Simulation summary

| Crystal | Space group | System | Theory | Remark | Result |
|---|---|---|---|---|---|
| Ag5Se2S | Imm2 | - | PET-OMAD-S (machine-learned potential) | - | mean atomic volume 20.6 A^3/atom |
| Cd2HgSeTe2 | C2 | neutral Hg-on-Te antisite defect (Hg_Te), 24 atoms/cell | HSE | - | calculated largest Eg near the Fermi energy 0.207 eV |
| La4Sb3O4 | C2 | neutral La monovacancy (V_La) (site 3 of 3), vs. pure elements, 33 atoms/cell | MS-PBEl | doubtful: it includes the strain energy of another functional's geometry | ΔEf 6.11 eV |
| Co-Ni-Cu compound Co3Ni3Cu | P6_3/m | (0001) facet, slab thickness = 10.0 Å | HSE | doubtful: the cells may be in different spin or electronic states, so their differences needn't come from the stated change | work function φ 4.30 eV |